[DFT (r2SCAN)] F on O's site in amorphous In-Ga-Zn oxide (In:Ga:Zn = 1:3:6), charge -1, as a fluoride ion, with two electrons trapped near it, with F bonded to Zn at 2.01 Å, Zn at 2.14 Å, In at 2.53 Å (remark: a learned potential made the glass; in a larger cell the conduction band may take its electrons; the ion has left its site, so it's more like an interstitial near a neutral vacancy): highest harmonic wavenumber of the defect with the host atoms frozen = 368 cm⁻¹, Bader charge of that F = -0.81 e
[DFT (r2SCAN)] interstitial F in amorphous In-Ga-Zn oxide (In:Ga:Zn = 3:1:1), charge -1, as a fluoride ion, with F bonded to In at 2.20 Å, In at 2.26 Å (remark: a learned potential made the glass): highest harmonic wavenumber of the defect with the host atoms frozen = 324 cm⁻¹, Bader charge of that F = -0.81 e
[DFT (r2SCAN)] O_i in a-In-Ga-Zn-O (In:Ga:Zn = 1:2:1), charge -2, as an oxide ion, with O bonded to Ga at 1.80 Å, Ga at 1.91 Å, Zn at 1.97 Å (remark: a learned potential made the glass): highest harmonic wavenumber of the defect with the host atoms frozen = 708 cm⁻¹, Bader charge of that O = -1.33 e
[DFT (r2SCAN)] Cl on O's site in amorphous InGaZnO4 of low density (4.75 g/cm³), charge +1, as a chloride ion, with Cl bonded to In at 2.49 Å, In at 2.65 Å, Zn at 2.75 Å (remark: a learned potential made the glass): highest harmonic wavenumber of the defect with the host atoms frozen = 268 cm⁻¹, Bader charge of that Cl = -0.61 e
[DFT (r2SCAN)] a-InGaZnO (In:Ga:Zn = 2:1:1) with one O atom replaced by F, charge state +1, F⁻ ion bound to In (2.22 Å), In (2.29 Å) and In (2.35 Å) (remark: a learned potential made the glass): highest harmonic wavenumber of the defect with the host atoms frozen = 340 cm⁻¹, Bader charge of that F = -0.81 e
[DFT (r2SCAN)] N-doped amorphous In-Zn-O (one N_O, In:Zn = 2:1), charge -1, as a nitride ion, with N bonded to In at 2.08 Å, In at 2.11 Å, In at 2.16 Å, In at 2.24 Å (remark: a learned potential made the glass): highest harmonic wavenumber of the defect with the host atoms frozen = 682 cm⁻¹, Bader charge of that N = -1.52 e
[DFT (r2SCAN)] O_i in a-In-Ga-Zn-O (In:Ga:Zn = 5:1:6), charge -2, as an oxide ion, with O bonded to Zn at 1.98 Å, Zn at 2.07 Å, In at 2.17 Å, In at 2.29 Å (remark: a learned potential made the glass; in a larger cell the conduction band may take its electrons): highest harmonic wavenumber of the defect with the host atoms frozen = 483 cm⁻¹, Bader charge of that O = -1.27 e
[DFT (r2SCAN)] F-doped amorphous In-Ga-O (one F_O, In:Ga = 1:5), charge -1, as a fluoride ion, with two electrons trapped near it, with F bonded to Ga at 2.04 Å, Ga at 2.23 Å, Ga at 2.35 Å (remark: a learned potential made the glass; in a larger cell the conduction band may take its electrons): highest harmonic wavenumber of the defect with the host atoms frozen = 279 cm⁻¹, Bader charge of that F = -0.81 e